Calculated properties

## beta-carborundum, Mg at the Si position (Mg$_\text{Si}$), atoms exchanged with reservoirs of the pure elements
HSE06 hybrid DFT results
remark: not checked against measurements
formation energy with Fermi level in mid gap: 4.82 eV
most stable charge with Fermi level in mid gap: -1 e
formation energy with Fermi level at valence band top (charge +1): 4.63 eV
formation energy with Fermi level at valence band top (charge 0): 5.03 eV
formation energy with Fermi level at valence band top (charge -1): 5.94 eV
formation energy with Fermi level at valence band top (charge -2): 7.18 eV

## CHCO adsorbed on Pt(111)
optB88-vdW//rev-vdW-DF2 results
remark: the same calculation in rev-vdW-DF2 missed its lab check
formation energy (against CH4(g), H2O(g) and H2(g)): 2.40 eV

## reaction N2H4* → 2 NH2* on Ru(0001) precovered with 1.9 (EtCp) per nm², 1.59 nm² of surface per periodic cell
harmonic transition-state theory on rev-vdW-DF2 results
remark: this method missed its lab check on clean surfaces' barriers; any barrier to entering the layer is left out
log10 of the reaction probability per collision from the gas (300 °C, if the layer doesn't block it): 0.0

## MgAlSi (Pnma)
r2SCAN meta-GGA results
remark: not checked against measurements
share of the projected density of states at the Fermi level (Si s orbitals): 9 %
share of the projected density of states at the Fermi level (Si p orbitals): 19 %
share of the projected density of states at the Fermi level (Si d orbitals): 3 %

## a shorted capacitor of tetragonal (P4mm) BaTiO3 (001) between SrO-ended SrRuO3(001) electrodes, 17 cation planes thick, ending in TiO2, cubic perovskite SrRuO3 strained to fit the film, abrupt single-domain model, with Zr in place of all the outermost cations at its top interface, polarized away from the top interface, planes counted from the interface that the polarization points away from
r2SCAN+rVV10 results
remark: not checked against measurements
mean cation Bader charge in cation plane 13: 2.30 e
mean cation Bader charge in cation plane 14: 1.56 e
mean cation Bader charge in cation plane 15: 2.30 e
mean cation Bader charge in cation plane 16: 1.56 e
mean cation Bader charge in cation plane 17: 2.29 e

## cleavage of the Si-O bond in the hydrogen silsesquioxane model cluster SiH$_2$(OH)-OSiH$_3$ by aqueous HF, explicit solvation by 3 further H2O, 1 mol dm⁻³ etchant, by an associative mechanism
r2SCAN-D4/SMD//B3LYP-D4 results
remark: this method missed its lab check; the change with temperature is unreliable
log10 of the Eyring rate per bond in s⁻¹ (80 °C, 1 mol/L of etchant): 5.8

## Mo substituting for Si at the asymmetric 60° grain boundary (-9 3 4)/(-5 -1 20) in C11b MoSi2, antisite coverage 1.66 atoms/nm², most stable arrangement identified
r2SCAN + Landauer transport results
remark: this method missed its lab check on pure metals' clean boundaries; includes any change in the boundary's own structure; a lower structure may exist; sensitive to the cell, as the crystal has few channels
specific resistance added to the clean boundary's: -1.3 fΩ m²

## Ge dangling-bond site (backing atoms Ge, Ge, O) with incorporated hydrogen in the vicinity of the interface of HfO$_2$ with (001)-oriented Ge, 0.3 Å deep in Ge, interface 2, bottom Ge(001)/HfO$_2$ interface
r2SCAN meta-GGA results
remark: one site in one model; a lower structure may be missing; not checked against measurements
binding energy (positive if bound) relative to interstitial H 5.3 Å into the Ge (Fermi level at the VBM of Ge): 1.87 eV
binding energy (positive if bound) relative to interstitial H 5.3 Å into the Ge (Fermi level at mid-gap of Ge): 1.87 eV
binding energy (positive if bound) relative to interstitial H 5.3 Å into the Ge (Fermi level at the CBM of Ge): 1.72 eV

## F solute diffusion in the bcc Mo lattice
RPBE results
remark: the same calculation in r2SCAN missed its lab check
activation energy including any defect formation: 0.71 eV

## single Re atom on freestanding monolayer h-BN with one N vacancy, adsorption from the upper side, 71 sheet atoms per supercell
r2SCAN+rVV10 results
highest filled level relative to the vacuum (on the atom's side): -4.34 eV
lowest empty level relative to the vacuum (on the atom's side): -2.86 eV

## wurtzite aluminium nitride (P6$_3$mc, #186), H-C pair (H$_\text{i}$–C$_\text{N}$), charge -1, spin 1/2, about Cs symmetry, nucleus: Al with 3 N at 1.90 to 1.92 Å and 1 C at 1.92 Å, 3.64 Å from the atom with the most spin
r2SCAN on HSE06 geometries results
remark: this charge is never the stable one
quadrupole coupling eQVzz/h of ²⁷Al: -5.27 MHz
net spin on the atom (in its Voronoi cell): 0.067 electrons

## reaction Al(C2H5)2(acac)* → Al(C2H5)2* + acac* on Al-terminated RuAl(100), acac: acetylacetonate
RPBE//rev-vdW-DF2 results
remark: this method puts whole depositions too far uphill
reaction energy (each species adsorbed separately): 1.24 eV

## amorphous indium gallium zinc oxide with an atomic ratio of In:Ga:Zn = 1:3:2, O atom (bonded to 1 In, 1 Ga and 2 Zn; 2.69 Å from the defect) at an O vacancy (charge +2; the missing O was bonded to 1 In and 2 Ga; nearest metals Ga at 2.2 Å, In at 2.6 Å, Ga at 3.0 Å, Zn at 3.4 Å and In at 3.5 Å)
r2SCAN meta-GGA results
remark: not checked against measurements; a learned potential made the glass; includes a lasting rearrangement of the glass; without the cell's charged background, about 0.2 eV higher per unit of positive charge; with the core hole its sign may differ
initial-state O 1s binding-energy shift (relative to its element's mean in the defect-free film): 0.72 eV
initial-state O 1s binding-energy shift (relative to the same atom without the defect): 0.16 eV

## the gas-phase dissociation AsH2(OH)⁻ → AsH(OH) + H⁻
ωB97M-V//ωB97X-D3(BJ) results
remark: not checked against measurements; more diffuse functions might bind the anion more; the ion is at best metastable
dissociation energy at 0 K: 1.70 eV

## low-density a-InGaZnO$_4$ (ρ = 4.75 g/cm³), O atom (bonded to 1 In and 2 Zn; 3.90 Å from the defect) at interstitial H (charge -1; as H on metal; nearest metals Zn at 1.6 Å, In at 2.5 Å, Zn at 2.7 Å, Zn at 3.0 Å and In at 3.1 Å)
HSE06 on r2SCAN geometries results
remark: such values missed their lab check; a learned potential made the glass; usually not the lowest form at this charge; includes a lasting rearrangement of the glass
quadrupole coupling C_Q of ¹⁷O: 5.91 MHz

## single gas-phase pair of neutral Fe and Sb atoms, lowest-lying state found, central collision (b = 0), energy in the centre-of-mass frame
scalar-relativistic Hartree-Fock results
remark: not checked against measurements
distance of closest approach (at 3000 eV): 0.4425 Å

## a-GaZnO (Ga:Zn = 1:2), Zn atom (bonded to 5 O; 3.07 Å from the defect) at interstitial H (charge -1; as a hydroxyl; nearest metals Zn at 2.4 Å, Ga at 2.5 Å, Zn at 2.5 Å, Zn at 2.5 Å and Ga at 3.0 Å)
LAK on r2SCAN geometries results
remark: such values missed their lab check; a learned potential made the glass; metals trap two of the electrons, and in HSE06 such forms are almost never as stable as charge +1
quadrupole coupling C_Q of ⁶⁷Zn: 10.6 MHz

## α-cristobalite SiO$_2$(101) surface with 4.9 single silanol groups per nm², band of the bend of OH bonded to Si (mixed with the rock of CH3 bonded to N; the highest in wavenumber of 3 such; one mode per cell) at the reacting site after the step O-H* + HfCp(NMe2)3 → O-Hf(C5H5)(NMe2)2* + HNMe2, cell covering 1.6 square nanometres
rev-vdW-DF2 results
remark: not checked against measurements; the product may have lower forms
infrared intensity (per cell, field normal to the surface): 72 km/mol

## reaction of MoO$_2$Cl$_2$ with CH$_3$OH to form MoO$_2$(CH$_3$O)Cl and HCl in the gas phase
r2SCAN-D4//ωB97X-D3(BJ) results
remark: the same calculation in ωB97M-V missed its lab check on transition metals' reaction enthalpies
reaction enthalpy at 298 K: 1.6 kJ/mol

## KNbO$_3$ crystallized in a perovskite lattice, (001) film at +1% biaxial strain, space group Amm2
DFT (PBEsol) results
remark: not checked against measurements
lowest zone-center optical phonon (20-atom cell, no LO-TO splitting): 65 cm-1
highest zone-center optical phonon (20-atom cell, no LO-TO splitting): 883 cm-1

## gas-phase reaction MoCp2 + HOSiH2OSiH2OH → MoH(OSiH2OSiH2OH)Cp2, second reactant: a molecular model of a pair of neighbouring silanols; surface modeled: silica
PW6B95-D3(BJ)//ωB97X-D3(BJ) results
remark: not checked against measurements
reaction enthalpy at 298 K: -133.7 kJ/mol

## vapor-phase conversion of Mo(CO)5 into MoHCl(CO)5 via HCl oxidative addition
ωB97X-D3(BJ) results
reaction entropy at 298 K and 1 bar: -131.3 J/(mol K)
zero-point contribution to the reaction enthalpy: 4.5 kJ/mol

## a Si dangling bond (backed by two Si and one O) near the interface of Al2O3 on Si(001), 0.6 Å into the Si from interface 1, the upper (001) face of Si against Al2O3, total charge +1, reaction: Si-H + H in a bond of the channel → bare Si + H2
HSE06 hybrid DFT results
remark: one path at one site in one model; an end point may not be fully relaxed; the path dips below its end; this method missed its lab check
reaction energy (final less initial state): 0.24 eV

## reaction CHOH* → CH* + OH* on Ir(111) precovered with 7.8 CH per nm², 1.03 nm² of surface per periodic cell
RPBE//rev-vdW-DF2 results
remark: not checked against measurements
reaction energy (each species adsorbed separately): 0.11 eV